First-principles data

monoclinic Ir₂RhNi₂ (C2/m) | r2SCAN | ρλ figure of merit along the worst transport axis: 11.0 ×10⁻¹⁶ Ω m²